Calculated properties

Rh single atom + V_S(top) + V_S(bottom), nearest pair, in free-standing 1T-ZrS2 monolayer (at the top of the penetration barrier) was studied in r2SCAN+rVV10, where its distance from the sheet's mid-plane equals 0.72 Å, its Bader charge of Rh equals -0.55 e, its Hirshfeld moment of Rh equals 0.05 μB, its net spin moment equals 1 μB, its shortest Rh-S distance equals 2.34 Å and its shortest Rh-Zr distance equals 2.53 Å.
one yttrium atom on an unsupported 1H-NbS2 monolayer with a pair of sulfur vacancies stacked directly above one another in the two faces (relaxed adsorption geometry) was studied in rev-vdW-DF2 (remark: the same calculation in r2SCAN+rVV10 missed its lab check), where its distance from the sheet's mid-plane equals 2.49 Å.
Within r2SCAN+rVV10, Zn adatom on freestanding h-BN monolayer with one B vacancy and 3 O substituents on its rim (relaxed adsorption geometry) (remark: this method missed its lab check) is found to have a distance from the sheet's mid-plane of 2.79 Å.
one Nb atom on defect-free freestanding single-layer 1T-PtSe2 (relaxed adsorption geometry) was studied in r2SCAN+rVV10 (remark: this method missed its lab check), where its distance from the sheet's mid-plane equals 0.47 Å.
one Ti atom on substrate-free graphene with a hexagonal six-atom vacancy whose 6 undercoordinated edge atoms are exchanged for N (relaxed adsorption geometry) was studied in r2SCAN+rVV10 (remark: this method missed its lab check), where its distance from the sheet's mid-plane equals 0.00 Å.
one K atom on defect-free freestanding single-layer 1T-TiS2 (relaxed adsorption geometry) was studied in r2SCAN+rVV10 (remark: this method missed its lab check), where its distance from the sheet's mid-plane equals 3.75 Å.
one Ga atom on defect-free freestanding single-layer 1T-SnS2 (at its most stable site) was studied in r2SCAN+rVV10, where its distance from the sheet's mid-plane equals 0.74 Å, its Bader charge of Ga equals 1.32 e and its shortest Ga-S distance equals 2.27 Å.
one Hf atom on free-standing monolayer 1H-MoS2 with two S vacancies, one in each face and as close as they can be (at the transition state for passing through) was studied in r2SCAN+rVV10, where its distance from the sheet's mid-plane equals 0.01 Å, its Bader charge of Hf equals 1.35 e, its Hirshfeld moment of Hf equals 0.00 μB, its net spin moment equals 0 μB, its shortest Hf-Mo distance equals 2.42 Å and its shortest Hf-S distance equals 2.68 Å.
one Pt atom on free-standing monolayer 1T-HfSe2 with two Se vacancies, one in each face and as close as they can be (where it lands) was studied in r2SCAN+rVV10 (remark: this method missed its lab check), where its distance from the sheet's mid-plane equals 1.41 Å.
Within r2SCAN+rVV10, Nb single atom on pristine GaSe monolayer, free-standing (at its most stable site) is found to have a distance from the sheet's mid-plane of 0.00 Å, a Bader charge of Nb of 0.71 e, a Hirshfeld moment of Nb of 0.61 μB, a net spin moment of 1 μB, a shortest Nb-Ga distance of 2.59 Å and a shortest Nb-Se distance of 2.96 Å.
Within r2SCAN+rVV10, one Y atom on free-standing monolayer 1H-MoS2 with O substituting both S atoms of one column (relaxed adsorption geometry) (remark: this method missed its lab check) is found to have a distance from the sheet's mid-plane of 2.58 Å.
Within r2SCAN+rVV10, one Al atom on free-standing monolayer 1H-MoS2 with two neighbouring empty S columns (at its deepest site) is found to have a distance from the sheet's mid-plane of 0.71 Å, a Bader charge of Al of 1.59 e, a Hirshfeld moment of Al of 0.01 μB, a net spin moment of 1 μB, a shortest Al-S distance of 2.22 Å and a shortest Al-Mo distance of 2.52 Å.